DFT results

Compound  Case  Theory  Remark  Result
gaseous As2⁻  doublet, anion of: diarsenic  ωB97X-D3(BJ)  -  As–As distance 2.155 Å
amorphous Si2N2O slab bearing NH2 (1.7 nm⁻²), OH (3.4 nm⁻²) and NH (3.4 nm⁻²)  reaction N-H* + Si3H8 → N-SiH(SiH3)2* + H2, in-plane cell area 1.18 nm², pressure of the gas 10 Pa  transition-state theory on ωB97M-V//r2SCAN+rVV10  r2SCAN+rVV10 missed its lab check on sticking probabilities; its edge-sharing tetrahedra may be unusually reactive; one patch of a glass that a learned potential made; the slab has a lower form; with estimated vibrations  log10(net TOF / s⁻¹) at 150 °C, without competing reactions -14.9; log10(net TOF / s⁻¹) at 250 °C, without competing reactions -12.3; log10(net TOF / s⁻¹) at 350 °C, without competing reactions -10.5; log10(net TOF / s⁻¹) at 450 °C, without competing reactions -9.3
Ti(NH2)Cl2* + H* → Ti(NH2)Cl* + HCl* on TiN(100) (N/Ti termination)  -  RPBE//rev-vdW-DF2  only an estimate, as no saddle converged; a reactant or product has no intact minimum  activation energy relative to the separately adsorbed reactants 1.93 eV
the reaction HCOOH* + F* → HCOO* + HF* on Mo(110) precovered with 10.7 F per nm²  1.12 nm² cell  harmonic transition-state theory on rev-vdW-DF2  this method missed its lab check on clean surfaces' barriers; the layer rearranges into a higher form than its reference, and a lower one may exist; the layer has a lower arrangement that the search missed  log10 k_fwd (s⁻¹ per site, unit coverages) at 200 °C 8.1; log10 k_fwd (s⁻¹ per site, unit coverages) at 300 °C 8.8; log10 k_fwd (s⁻¹ per site, unit coverages) at 400 °C 9.4
electron ionization of gaseous AuCl(PH3) with neutral loss of AuCl to leave PH3⁺ and 2 free electrons  -  r2SCAN-D4//ωB97X-D3(BJ)  not checked against measurements  thermochemical threshold at 0 K 12.27 eV
gaseous Ir(CH3)F5  -  ωB97M-V//ωB97X-D3(BJ)  -  spin multiplicity of the ground state 4
elementary step HCO* → CH* + O* at the Co/Si-terminated (100) surface of CoSi  -  harmonic transition-state theory on optB88-vdW//rev-vdW-DF2  the same calculation in rev-vdW-DF2 missed its lab check on barriers  decadic logarithm of the forward rate coefficient in s⁻¹ at 200 °C 4.2; decadic logarithm of the forward rate coefficient in s⁻¹ at 300 °C 5.7; decadic logarithm of the forward rate coefficient in s⁻¹ at 400 °C 6.7; log10 k_b (s⁻¹ per site, unit coverages) at 300 °C 1.6
adsorbed WF6 on a bare β-Ga2O3 (010) surface  coverage 0.73 per nm², reacted: split into WF5 (on Ga and O) and F (on Ga), 1 W-F bond opened  r2SCAN+rVV10  not checked against measurements; the surface is metastable, as it has a lower form; other products may be lower  reactive chemisorption energy, gas-phase reference (negative = exothermic) -3.55 eV